DFT results

When the gas-phase reaction NbCl5(OH2) → NbCl5 + H2O is calculated with a collision-limit estimate on ωB97M(2)//PBE0-D3(BJ) (remark: not checked against measurements), the log₁₀ of the upper-bound high-pressure-limit rate coefficient in s⁻¹ at 200 °C is 9.4, the log₁₀ of the upper-bound high-pressure-limit rate coefficient in s⁻¹ at 300 °C is 10.6 and the log₁₀ of the upper-bound high-pressure-limit rate coefficient in s⁻¹ at 400 °C is 11.4.

When the reactant complex of the gas-phase abstraction Ni(acac)2 + OH → Ni(CH3C(O)CHC(CH2)O)(acac) + H2O (quartet; acac: acetylacetonate) is calculated with ωB97X-D3(BJ), the length of the C–H bond that is cleaved in the reaction is 1.10 angstrom, the carbon-hydrogen bond order from Mayer analysis for the bond that the reaction breaks is 0.95, the O-H internuclear distance for the bond formed in going from reactants to products is 4.50 angstrom and the MBO of the O–H bond that forms in the reaction is 0.00.

When a surface Mo atom (bonded to H and 10 Mo, and to 2 B of the adsorbate; level with the adsorbate-free surface's top heavy atom) beside reacted B2H6 (split into B2H5 (on Mo) and H (on Mo)) on bare Mo(110) (coverage 0.89 per nm²) is calculated with RPBE ΔSCF on r2SCAN+rVV10 geometries (remark: its lab check passed, but had no case like this; other products may be lower), the EB(Mo 3d5/2) (EF = 0, calibrated to one experimental line) is 227.67 eV and the XPS chemical shift of Mo 3d5/2 from the substrate component is -0.23 eV.

We ran r2SCAN+rVV10 on the band of the twist of NH2 bonded to two Ru (one mode per cell) at the reacting site after the step NH3 → NH2* + H* (NH3 dissociates at a bond to H) on bare Ru(0001) (1.0 nm² cell) (remark: not checked against measurements; the product may have lower forms) and found that its out-of-plane IR intensity per cell is 0.0 km/mol.